First-principles data

gaseous CoOI, name: iodooxocobalt
functional: binary-encounter-Bethe (BEB) theory on Hartree-Fock orbitals with an ωB97M-V threshold
remark: not checked against measurements; its ionization threshold is unsure; Hartree-Fock's electronic state may differ from DFT's
peak total electron-impact ionization cross section: 9.16 Å²
electron energy at the peak of the ionization cross section: 66 eV

gaseous Ir(EtCp), name: (ethylcyclopentadienyl)iridium
functional: binary-encounter-Bethe (BEB) theory on Hartree-Fock orbitals with an ωB97M-V threshold
remark: not checked against measurements; Hartree-Fock's electronic state may differ from DFT's
peak total electron-impact ionization cross section: 22.8 Å²
electron energy at the peak of the ionization cross section: 72 eV

gaseous SnMeF, name: fluoro(methyl)tin
functional: binary-encounter-Bethe (BEB) theory on Hartree-Fock orbitals with an ωB97M-V threshold
remark: not checked against measurements
peak total electron-impact ionization cross section: 7.65 Å²
electron energy at the peak of the ionization cross section: 72 eV

gaseous IrBr(CO)2, name: bromodicarbonyliridium
functional: binary-encounter-Bethe (BEB) theory on Hartree-Fock orbitals with an ωB97M-V threshold
remark: not checked against measurements; Hartree-Fock's electronic state may differ from DFT's
peak total electron-impact ionization cross section: 13.8 Å²
electron energy at the peak of the ionization cross section: 80 eV

gaseous GaMe3(NCMe), name: (acetonitrile)trimethylgallium
functional: binary-encounter-Bethe (BEB) theory on Hartree-Fock orbitals with an ωB97M-V threshold
remark: not checked against measurements
peak total electron-impact ionization cross section: 18.9 Å²
electron energy at the peak of the ionization cross section: 74 eV

gaseous P(OMe), name: methoxophosphorus
functional: binary-encounter-Bethe (BEB) theory on Hartree-Fock orbitals with an ωB97M-V threshold
remark: not checked against measurements
peak total electron-impact ionization cross section: 7.60 Å²
electron energy at the peak of the ionization cross section: 74 eV

gaseous SiH2F, name: fluorosilyl radical
functional: binary-encounter-Bethe (BEB) theory on Hartree-Fock orbitals with an ωB97M-V threshold
peak total electron-impact ionization cross section: 4.65 Å²

gaseous AlCl(OtBu), name: (tert-butoxo)chloroaluminium
functional: binary-encounter-Bethe (BEB) theory on Hartree-Fock orbitals with an ωB97M-V threshold
remark: not checked against measurements
peak total electron-impact ionization cross section: 17.5 Å²
electron energy at the peak of the ionization cross section: 74 eV